Calculated properties

We ran r²SCAN+rVV10 on Y2MgTe4 in R-3m and found that its interlayer sliding barrier is 2.36 meV Å⁻².

We ran r²SCAN+rVV10 on Bi1 Nb1 Ru1 in P4mm, No. 99 and found that its ΔE<sub>f</sub> is -0.10 eV/atom.